Simulation summary

[r2SCAN] Ca2Ag2AlSn3 (Cm, #8), P = 0.5 GPa: elastic Debye temperature = 212.6 K
[PET-OMat-S (machine-learned potential)] InF3 (R-3c), -0.75% biaxial strain in the (0001) plane: energy relative to the unstrained cell = 0.102 meV/atom, mean in-plane stress, positive in tension = -0.136 GPa
[PET-MAD-S 1.6 (machine-learned potential)] CdSnF6 (R-3, #148): formation energy = -2.7 eV per atom
[vdW-DF2] RuNi4Si5 (Cmmm) (remark: doubtful: it includes the strain energy of another functional's geometry): formation energy = 0.1 eV per atom